Calculated properties

We ran HISS on an N vacancy near the interface of SiO2 on GaN(1-100) (0.6 Å into the GaN from interface 2, at a site bonded to 3 Ga + 1 Si) (remark: one site in one model; shallow levels aren't counted; the defect moves or rebonds away from this site; includes a wider rearrangement of the stack) and found that its most stable defect charge state with the Fermi energy at the valence-band maximum of GaN is 3 e and its stable charge state at the CBM of GaN is -1 e. We ran HSE06 on interstitial H near the Al2O3/GaN(0001) interface (Al2O3/GaN(000-1) (N face) interface 2, 5.1 Å into the GaN, 1 N bonded at q = +1, 3 Ga bonded at q = -1) (remark: one site in one model; shallow levels aren't counted) and found that its most stable defect charge state with the Fermi energy at the valence-band maximum of GaN is 1 e and its stable charge state at the CBM of GaN is -1 e.